{"compound": "an In dangling bond (backed by two P and one O) near the interface of Al2O3 on In-terminated InP(001)", "system": "0.4 Å into the InP from interface 2, the lower cation-terminated (001) face of InP against Al2O3, total charge +1, reaction: In-H → bare In + H in a nearby bond", "method": "DFT-r2SCAN", "remark": "one path at one site in one model; the bonds that change differ from those named; the products have a lower arrangement; only H's modes are counted; not checked against measurements", "zero-point correction to the forward barrier (with hydrogen) [eV]": -0.045, "zero-point correction to the forward barrier (with deuterium) [eV]": -0.032, "zero-point correction to the reverse barrier (with hydrogen) [eV]": -0.069, "zero-point correction to the reverse barrier (with deuterium) [eV]": -0.049, "zero-point correction to the reaction energy (with hydrogen) [eV]": 0.024, "zero-point correction to the reaction energy (with deuterium) [eV]": 0.017}
{"compound": "regular Hf-O bond near the a-HfO2/a-SiO2 interface", "system": "0.9 Å into the amorphous HfO2 from interface 2, total charge 0, reaction: Hf-O + H2 → Hf-H + H-O", "method": "DFT-r2SCAN", "remark": "one path at one site in one model; the bonds that change differ from those named; only H's modes are counted, with one too many at the saddle; not checked against measurements", "zero-point correction to the forward barrier (with hydrogen) [eV]": 0.043, "zero-point correction to the forward barrier (with deuterium) [eV]": 0.030, "zero-point correction to the reverse barrier (with hydrogen) [eV]": -0.097, "zero-point correction to the reverse barrier (with deuterium) [eV]": -0.069, "zero-point correction to the reaction energy (with hydrogen) [eV]": 0.140, "zero-point correction to the reaction energy (with deuterium) [eV]": 0.099}